Simulation summary

* HfCuCsTe2Se in P21/m: r2SCAN+rVV10 calculated lowest direct energy gap with spin–orbit effects 0.20 eV
* CaB2S4 in P21/c: r²SCAN electric field gradient Vzz at Ca -1.26 ×10²¹ V/m², ηQ(Ca) 0.22, magnitude of e²qQ/h at the Ca site 1.24 MHz, highest NQR transition frequency for Ca 0.264 MHz